| crystal | space group | case | method | remark | result |
|---|---|---|---|---|---|
| gas-phase dissociative ionization e⁻ + AlMe(O2CH) → AlMe + O2CH⁺ (rearranged) + 2 e⁻ | - | - | r2SCAN-D4//ωB97X-D3(BJ) | not checked against measurements | thermochemical threshold energy at 0 K 12.05 eV |
| aqueous cleavage of the Si-C bond of SiF-CH2 at a corner of the cage Si4(CH2)6, whose other corners bear H (a cluster model of SiC) by water | - | associative route in pure H₂O, 3 explicit waters in addition to the reactants | r2SCAN-D4/SMD//B3LYP-D4 | this method missed its lab check; the change with temperature is unreliable | log10 of the Eyring rate per bond in s⁻¹ (80 °C, in pure water) -14.6; log10 of the Eyring rate per bond in s⁻¹ (160 °C, in pure water) -10.8 |
| TS of the silylation MoO2Cl2(g) + SiHCl3(g) → MoO2(SiCl3)Cl(g) + HCl(g) | - | on the singlet surface | ωB97X-D3(BJ) | - | H-Cl distance (forming bond) 1.46 Å; H-Cl Mayer bond order (forming bond) 0.54 |
| bare (110)-oriented molybdenum surface | - | C atom (bonded to 3 H and Si, and to Mo of the surface; one of 2 alike) of intact adsorbed SiMe3(NHSiMe3), adsorbate coverage of 0.89 per nm² | PBEsol ΔSCF on r2SCAN+rVV10 geometries | not checked against measurements | core-level C 1s binding-energy shift (relative to C bonded to 3 H and Si in gaseous SiMe3(NHSiMe3), after adding the adsorbate-free surface's work function) -0.88 eV |
| α-quartz SiO2 | P3_221 | Pt interstitial (Pt_i), spin state with total moment 1 μB for defect charge -1 and 0 μB for defect charge -2, metastable form of the defect at charge -1 | HISS | one charge is never the lowest (negative U); such values missed their lab check | vertical emission energy if radiative (electron capture at charge -1) 2.65 eV; vertical photoionization energy (electron release from charge -2) 4.75 eV; vertical emission energy if radiative (hole capture at charge -2) 4.22 eV; vertical photoionization energy (hole release from charge -1) 6.32 eV |
| amorphous Al2O3 with 7.2×10¹⁴ OH/cm² | - | reaction O-H* + Mo(PhEt)2 → O-Mo(PhEt)(PhEt·H)* (Mo(PhEt)2 = bis(ethylbenzene)molybdenum) at a full inhibitor layer of acetylacetone (enol) (bound by Hacac + OH* → C5H7O2* + H2O; 3.6 per nm²), 1.11 nm² surface unit cell | r2SCAN+rVV10 | not checked against measurements; a higher saddle may lie on the way; one patch of a glass that a learned potential made; the slab has a lower form | transition-state energy (relative to the separated reactants) 3.89 eV; shift of the transition-state energy by the inhibitor (inhibited less uninhibited surface, each at its best site) 3.62 eV |
| polar orthorhombic (Pca21) Hf0.5Zr0.5O2 with Dy on 12.5% of the cation sites and compensating vacancies on 3.12% of the O sites | - | stress-free, one quasi-random Hf14Zr14Dy4O62 cell, single domain, axis 1 the long one and 3 along the polarization as counted from fluorite | r2SCAN+rVV10 | functionals disagree widely | clamped-ion piezoelectric constant e33 0.50 C/m²; internal-strain part of the piezoelectric constant e33 -1.27 C/m² |
| gaseous SiH2Me | - | name: dihydrido(methyl)silicon | PBE0-D3(BJ)//ωB97X-D3(BJ) | not checked against measurements | vertical ionization energy 8.27 eV; adiabatic ionization energy 7.43 eV; vertical electron affinity 0.48 eV; anion vertical detachment energy 1.50 eV |
| pristine TiN(100) | - | reaction [C4H9S]* + Ru(C6H6)(chd) → [C4H9S]Ru(C6H6)* + chd (Ru(C6H6)(chd) = (benzene)(1,3-cyclohexadiene)ruthenium) at a full inhibitor layer of butanethiol (bound by BuSH → C4H9S* + ½ H2; 5.6 per nm²), 1.78 nm² surface unit cell | r2SCAN+rVV10 | not checked against measurements; from a constrained structure, not a true saddle; its electronic state is in doubt; the reference layer relaxed to a lower form | transition-state energy (relative to the separated reactants) 5.18 eV; activation barrier (from the adsorbed state) 5.65 eV |
| trimethylaluminum (TMA) adsorbed on clean Co(0001) | - | coverage 1.19 per nm², reacted: split into AlCH3 (on Co) and 2 × CH3 (on Co), 2 Al-C bonds opened | rev-vdW-DF2 | - | shortest bond from adsorbate Al to surface Co 2.41 Å |
| Ge-substituted anatase TiO2 (6 Ge on Ti sites per 8 formula units) | - | SQS, no configurational averaging, zero stress, space group: C2/m, axes: ideal anatase cell, a ≤ b | r2SCAN+rVV10 | not checked against measurements | lattice constant a 3.712 Å; lattice constant b 3.720 Å; lattice constant c 9.213 Å; volume per formula unit 31.80 Å³; largest deviation of a cell angle from 90° 0.1 degrees |
| homogeneous gas reaction in which Ru(CO)3 oxidatively adds CH3CH2I to afford Ru(C2H5)I(CO)3 | - | - | PW6B95-D3(BJ)//ωB97X-D3(BJ) | the same calculation in ωB97M-V missed its lab check on activation energies; a lower saddle may exist; part of the path wasn't followed, so the barrier may be higher; backside and radical paths weren't searched | transition-state enthalpy at 298 K (relative to the separated reactants, singlet path) -67.6 kJ/mol |
| cristobalite-like GeSe2 | I-42d | substitutional Sn impurity at the Ge site (Sn_Ge) | r2SCAN+rVV10 with HSE06 band edges | - | transition level above valence band (0/-2) 2.01 eV; transition level below conduction band (0/-2) 0.36 eV |
| dissociative electron attachment to gas-phase MgH(vinyl) yielding C2H3⁻ and neutral MgH | - | - | r2SCAN-D4//ωB97X-D3(BJ) | not checked against measurements | thermochemical threshold energy at 0 K 2.30 eV |
| amorphous In-Ga-Zn-O (In:Ga:Zn = 1:3:6) | - | Zn atom (neighbours O at 1.96, 2.03, 2.21 and 2.27 Å; H at 1.63 Å; nearest metal Ga at 3.06 Å; 1.63 Å from the defect) at interstitial H (charge -1; as H on metal; nearest metals Zn at 1.6 Å, Zn at 1.7 Å, Ga at 2.3 Å, Zn at 2.8 Å and In at 3.1 Å) | r2SCAN ΔSCF | not checked against measurements; a learned potential made the glass; usually not the lowest form at this charge; without the cell's charged background, about 0.2 eV higher per unit of positive charge | core-level Zn 2p binding-energy shift (relative to its element's mean in the defect-free film) -0.01 eV |
| the gas-phase dissociative ionization e⁻ + PH2(OiPr) → PH(OiPr) + H⁺ + 2 e⁻ | - | - | B2GP-PLYP-D3(BJ)//ωB97X-D3(BJ) | not checked against measurements | thermochemical threshold energy at 0 K 16.74 eV |
| [Ni(C6H5O3)(H2O)4]⁺ cation in water | - | octahedral, triplet, ligand bound by 1 carbonyl O and 1 phenolic O; ligand, in any protonation state: maltolate | ωB97M-V/SMD//B3LYP-D4 with no outer waters | - | Wiberg bond order from Ni to the ligand's phenolic O 0.23; Wiberg bond order from Ni to the ligand's carbonyl O 0.19; Wiberg bond order from Ni to water 0.15 |
| 2H-WSe2 (space group P63/mmc) with N replacing 1.56% of the Se atoms (5.0×10²⁰ cm⁻³) | - | bulk layered phase, periodic dopants (q = 0), cell fixed to the undoped r2SCAN+rVV10 lattice | r2SCAN+rVV10 | not checked against measurements | mean linear lattice strain if the cell were freed -0.140 %; lattice strain along c if the cell were freed -0.121 %; lattice strain perpendicular to c if the cell were freed -0.149 %; linear lattice strain per dopant density -2.78 Å³; calculated change in the band gap from the dopants' lattice strain alone -0.004 eV |
| amorphous In-Ga-Zn-O (In:Ga:Zn = 5:1:3) | - | O atom (bonded to 2 In and 2 Zn; to 2 In and 3 Zn without the defect; 2.72 Å from the defect) at an O vacancy holding one H (charge -1; as H on metal; the missing O was bonded to 3 In and 1 Zn; nearest metals In at 1.9 Å, Zn at 2.3 Å, In at 2.3 Å, In at 2.5 Å and In at 3.7 Å) | LAK on r2SCAN geometries | such values missed their lab check; a learned potential made the glass; it may ionize in a larger cell; metals trap two of the electrons, and in HSE06 such forms are almost never as stable as charge +1 | quadrupole coupling C_Q of ¹⁷O 1.37 MHz |
| Al2O3/W(100) interface with a thin melt-quenched Al2O3 layer on bcc W | - | layer coverage 50 nm⁻², mean over 2 configurations, surface supercell area 161 Å² | PBEsol + Boltzmann transport | the same calculation in r2SCAN missed its lab check; a learned potential made the layer; the bare face reconstructs in this cell | diffuseness 1 - p of electron scattering (share of drift momentum lost, 0 if specular) 0.820; added resistivity times thickness per surface of a thick film 14.20 μΩ cm nm |
| a free-standing (0001) film of 4 cation layers cut from hexagonal (P-3m1) La2O3 | - | indexed on a 3.9 × 3.9 × 6.1 Å cell, in-plane lattice relaxed, with areas as cut, bare | one-shot HSE06 on r2SCAN+rVV10 orbitals and geometries | this method missed its lab check; the k-mesh can miss a band edge | ionisation energy (from the bulk band edge, mean of both faces) 6.51 eV |
| the first transition state in the aqueous cleavage of the Si-O bond of Si(OH)2F-OSiH3 (a cluster model of SiO2) by two HF | - | 3 further explicit waters, etchant at 1 mol/L, its parts already together, associative path; at this point: Si-F forms and 4 H transfers | ωB97M-V/SMD//B3LYP-D4 | - | Si-O Wiberg bond order (bond to the leaving group) 0.72; intrinsic atomic orbital charge on the central Si 1.96 e; intrinsic atomic orbital charge on the leaving O -1.02 e; Si-F Wiberg bond order (forming bond) 0.21 |
| substrate-free HfO2 film 6 cation layers thick, cut parallel to the (101) plane of the tetragonal P42/nmc crystal | - | both faces clean, 1 O vacancy and 2 substitutional Sm (Hf site, mid-film) per 45 Å² cell, (hkl) in the 3.6 × 3.6 × 5.2 Å setting | r2SCAN+rVV10 | not checked against measurements; the doped film is only metastable | mean effective coordination number of Sm 7.45; mean bond length of Sm 2.357 Å; mean Bader charge of Sm 2.15 e; shortest distance from Sm to Sm 3.53 Å; shortest distance from Sm to O vacancy 4.05 Å; mean change in the bond vectors far from the dopants 0.15 Å |
| the reaction Al(CH3)* + H* → Al* + CH4* on Al-terminated θ-CuAl2(001) | - | - | rev-vdW-DF2 | this method puts whole depositions too far uphill | reaction energy (each species adsorbed separately) -0.40 eV |